Computed values

r²SCAN predicts that a FeSiB(11-1) slab [C2/m] has an E<sub>vac</sub> − E<sub>F</sub> of 4.94 eV.